DFT results

1. CsSCN [#62]: r2SCAN+rVV10 elastic modulus C33 33.9 GPa, elastic modulus C44 3.3 GPa, elastic modulus C66 4.1 GPa
2. Nb: r2SCAN+rVV10 elastic modulus C33 258 GPa, elastic modulus C44 13.7 GPa, elastic modulus C66 13.7 GPa [measured: C44 = 28 GPa (bcc, single crystal, ultrasonic)]